Simulation summary

rhombohedral ordered SnS₁.₂₅Te₀.₇₅ [R3m, #160] by r²SCAN -> crystal density 5.050 g/cm3, mean NN distance 2.679 Å, cell length a 7.744 Å, cell parameter along the c axis 19.34 Å, Te–neighbour distance averaged over the 3 closest atoms 2.922 Å
monoclinic Ga₂AlInAs₂BiSb [Pm, #6] by GGA-PBEsol -> crystal density 5.712 g/cm3, mean NN distance 2.535 Å, cell length a 7.407 Å, b 4.275 Å, cell parameter along the c axis 7.416 Å, β (conventional cell) 109.4 degrees
trigonal aluminum indium gallium nitride (Al₂InGa₉N₁₂) [P31m, #157] by GGA-PBEsol -> crystal density 5.803 g/cm3, mean NN distance 1.935 Å, cell length a 5.539 Å, cell parameter along the c axis 10.39 Å, In–neighbour distance averaged over the 4 closest atoms 2.125 Å, Al–neighbour distance averaged over the 4 closest atoms 1.888 Å
orthorhombic titanium vanadium tantalum silicide (TiV₂TaSi₄) [Pmm2, #25] by GGA-PBEsol -> crystal density 6.532 g/cm3, mean NN distance 2.562 Å, Ta–neighbour distance averaged over the 12 closest atoms 2.749 Å
triclinic Sn₃Si₂C₄Ge [P1, #1] by GGA-PBE -> crystal density 5.676 g/cm3, mean NN distance 2.057 Å, cell length a 5.015 Å, b 6.001 Å, cell parameter along the c axis 6.167 Å, Si–neighbour distance averaged over the 3 closest atoms 1.945 Å
Ni4FePt3 [I4/mmm] by GGA-PBEsol -> crystal density 14.60 g/cm3, mean NN distance 2.584 Å, cell length a 5.281 Å, cell parameter along the c axis 7.146 Å, Fe–neighbour distance averaged over the 12 closest atoms 2.603 Å, Pt–neighbour distance averaged over the 12 closest atoms 2.603 Å
In9AlGa2Se12 [P31m] by PBE+D3(BJ) -> crystal density 5.307 g/cm3, mean NN distance 2.604 Å, cell length a 6.843 Å, cell parameter along the c axis 16.57 Å, Ga–neighbour distance averaged over the 4 closest atoms 2.570 Å, Al–neighbour distance averaged over the 4 closest atoms 2.527 Å
orthorhombic Pb₂SO [Pmc2₁, #26] by rVV10 -> crystal density 7.644 g/cm3, mean NN distance 2.506 Å, cell length a 5.465 Å, b 5.934 Å, cell parameter along the c axis 6.195 Å, O–neighbour distance averaged over the 4 closest atoms 2.556 Å
rhombohedral ordered Al₁.₅Ga₀.₅O₃ [R3, #146] by GGA-PBEsol -> crystal density 4.631 g/cm3, mean NN distance 1.873 Å, cell length a 4.832 Å, cell parameter along the c axis 13.12 Å, Al–neighbour distance averaged over the 6 closest atoms 1.921 Å
tetragonal cadmium scandium selenide (CdSc₂Se₄) [P-42m, #111] by GGA-PBE -> crystal density 4.025 g/cm3, mean NN distance 2.603 Å, cell length a 5.971 Å, cell parameter along the c axis 5.996 Å, Sc–neighbour distance averaged over the 4 closest atoms 2.589 Å
tetragonal Sr₄NbSnTi₂O₁₂ [I4/mmm, #139] by DFT-LDA -> crystal density 5.758 g/cm3, mean NN distance 2.098 Å, cell length a 5.576 Å, cell parameter along the c axis 15.77 Å, Nb–neighbour distance averaged over the 6 closest atoms 1.955 Å, Sn–neighbour distance averaged over the 6 closest atoms 2.004 Å
rhombohedral HfSi₂N₄ [R3m, #160] by DFT-LDA -> crystal density 6.982 g/cm3, mean NN distance 1.859 Å, cell length a 5.720 Å, cell parameter along the c axis 14.64 Å, Hf–neighbour distance averaged over the 4 closest atoms 2.046 Å